DFT results

Mn2MoF7(110) surface (C222_1) by r²SCAN+U => surface energy 0.67 J/m²
TiNb2O6 (P4_2/mnm) by r²SCAN+U => formation energy -3.00 eV per atom